We ran optB88-vdW//rev-vdW-DF2 on the reaction Ru(cymene)(tmm)* + O* → Ru(cyclo[C(C(CH3)2)CHCHC(CH3)CHCH])(tmm)* + OH* on Ru(0001) precovered with 7.5 O per nm² (1.59 nm² cell, cymene: p-cymene, tmm: trimethylenemethane) (remark: the same calculation in rev-vdW-DF2 missed its lab check on clean surfaces' barriers; the clean surface's cell may differ in width; the clean surface's value is doubtful) and found that its energy of the transition state less that on the clean surface, both relative to the gas is 0.50 eV.